Simulation summary

reaction H2* → 2 H* on Al/Ni-terminated NiAl(110) precovered with 12.8 Al per nm², 0.94 nm² surface supercell
functional: r²SCAN+rVV10//rev-vdW-DF2
remark: not checked against measurements
surface reaction energy ΔE, each adsorbate in its own cell: -0.25 eV